YPtCu (space group P-6m2, no. 187) by r2SCAN -> mean Bader atomic volume of yttrium 14.9 Å3, mean Bader atomic volume of platinum 26.3 Å3, mean Bader atomic volume of copper 16.5 Å3
AuNb<sub>2</sub>Te<sub>4</sub> (space group C2/m, no. 12) by r2SCAN+rVV10 -> V<sub>zz</sub> at the Nb nucleus -4.51 ×10²¹ V/m², niobium electric field gradient (EFG) asymmetry parameter 0.23, abs(C<sub>Q</sub>) for Nb 34.9 MHz, highest zero-field quadrupole resonance frequency of the Nb nuclei 5.79 MHz
Ba4HfTi3O12 (space group I4mm) by r2SCAN -> in-plane (ab) hole effective mass 1.1 mₑ
Ba3Al4O9 (space group P-1) by r2SCAN -> single-crystal elastic constant C44 34.2 GPa, single-crystal elastic constant C55 33.1 GPa, single-crystal elastic constant C66 26.8 GPa, single-crystal elastic constant C14 -2.1 GPa, single-crystal elastic constant C15 -5.8 GPa, single-crystal elastic constant C16 3.2 GPa
Sr<sub>2</sub>PtSn<sub>3</sub> (space group Cm, no. 8) by r2SCAN -> density of states at the Fermi energy 0.30 per eV per atom
BaB<sub>2</sub>S<sub>4</sub> (space group R-3, no. 148) by r2SCAN+rVV10 -> in-plane (ab) hole effective mass 1.4 mₑ, hole effective mass along the c axis 14 mₑ
PaBr3 (space group P-1) by r2SCAN+rVV10 -> magnitude of the Pa spin magnetic moment with spin-orbit coupling 1.35 μ_B, total m<sub>s</sub> (with SOC) 1.94 μB per formula unit
LaPt<sub>2</sub>O<sub>4</sub> (space group I4<sub>1</sub>/a, no. 88) by r2SCAN -> V<sub>zz</sub> at the La nucleus 6.84 ×10²¹ V/m², lanthanum electric field gradient (EFG) asymmetry parameter 0.00, abs(C<sub>Q</sub>) for La 34.1 MHz, highest zero-field quadrupole resonance frequency of the La nuclei 7.30 MHz, V<sub>zz</sub> at the O nucleus -10.3 ×10²¹ V/m², oxygen electric field gradient (EFG) asymmetry parameter 0.74